Formula & Symmetry & System & Method & Remark & Result \\
\hline
Y5Si3 & P63/mcm & (10-11) surface, ending in half a plane of Y over Si, Y, YSi, Y, Si and 2 Y & r2SCAN & - & isotropic surface stress f (tensile positive) 0.9 N/m \\
Al7Sr6O16F & I-42d & native O interstitial (O_i), growth conditions most conducive to defect formation & r2SCAN with HSE06 band edges & - & E_form (EF at midgap) 1.81 eV \\
Ba2InTaO6 & Fm-3m & Pm on In's site, in the growth that favours it most & r2SCAN with HSE06 band edges & further charges may be stable & E_form (EF at midgap) 0.43 eV \\
InPtTb(10-10) surface & P-62m & outermost layer Tb, subsurface Pt & r2SCAN & - & γ_surf 1.4 J m-2 \\
Cs2SO4 & Pnma & N on O's site, site 4c at 0.2 0.25 0.45 & r2SCAN with HSE06 band edges & - & zero-phonon line for electron capture in charge state 0 3.77 eV; relaxation energy E_rel (electron capture, initial charge 0) 1.29 eV; mean phonon energy ħω for electron capture at q = 0 83 meV; classical barrier for nonradiative electron capture in the 0 charge state 1.19 eV; peak emission energy Eem for electron capture at charge 0 (if radiative) 2.47 eV; emission FWHM at room temperature for electron capture in charge state 0 0.80 eV \\
wolframite-type TaScO4 & P2/c & W dopant on a Ta site (W_Ta) & HSE06 & - & (1+/0) defect level above the top of the valence band 3.97 eV; donor ionization energy (1+/0) 1.85 eV; (2−/3−) defect level above the top of the valence band 5.28 eV; (2−/3−) defect level below the bottom of the conduction band 0.54 eV \\
ordered Hf0.5Zr0.5O2 & Pc & Si–La defect pair (Si_Hf–La_Hf), atomically ordered alloy & HSE06 & the host may rearrange around La_Hf–Si_Hf(+2); the host may rearrange around La_Hf(+1) & binding energy Eb for (La_Hf-Si_Hf)²⁺ from La_Hf¹⁺ + Si_Hf¹⁺ (positive means attraction) 0.41 eV \\
Pb3GeO5 & P21 & interstitial H & HSE06 & - & (1+/1−) defect level above the top of the valence band 2.75 eV; (1+/1−) defect level below the bottom of the conduction band 0.55 eV \\
RhNbSb(1 1 1) surface & F-43m & outermost layer Sb, subsurface Rh and, on the other side, outermost layer Nb, subsurface Rh & r2SCAN & - & mean surface energy γ 1.10 J m-2; mean tensile surface stress averaged over in-plane directions 2.1 N/m \\
Cd2Sn2Sb3As & C2 & (100) surface, ending in 2 Sb over CdSn and, on the other side, ending in CdSn over SbAs & r2SCAN+rVV10 & - & mean surface energy γ 0.70 J m-2; mean tensile surface stress averaged over in-plane directions 0.7 N/m \\
FePS & P21/c & S vacancy & r2SCAN with HSE06 band edges & - & donor ionization energy (1+/0) 0.23 eV; (0/1−) defect level below the bottom of the conduction band 0.21 eV \\
Gd2GeO5 & P21/c & (10-1) surface, ending in O over O and O, from the bulk band edges & HSE06 & - & electron affinity 1.8 eV \\
KGeH3 & P21/m & native K interstitial (K_i) & r2SCAN with HSE06 band edges & - & (1+/0) defect level above the top of the valence band 2.93 eV; donor ionization energy (1+/0) 0.18 eV \\
InGeTe3 & R-3 & - & r2SCAN+rVV10 & - & volume 32 A^3/atom \\
Rb2GeS3 & C2/m & P dopant on a S site (P_S), at (x, y, z) = (0, 0.26, 0), Wyckoff 4g & r2SCAN+rVV10 with HSE06 band edges & - & zero-phonon line for hole capture in charge state -1 1.75 eV; Franck–Condon shift for hole capture at charge -1 0.61 eV; average phonon energy for hole capture in charge state -1 28 meV; lower limit of the Huang-Rhys parameter for hole capture at q = -1 21.9; classical barrier for nonradiative hole capture in charge state -1 0.52 eV; peak photon energy emitted if hole capture by the -1 charge state is radiative 1.13 eV \\
Na2Mg2NiH6 & Pnma & (101) surface, ending in Na over NaH2 & r2SCAN & - & energy of filled surface states above the top of the valence band 0.11 eV; unoccupied surface-state position below the conduction band edge 0.20 eV; isotropic surface stress f (tensile positive) 0.5 N/m \\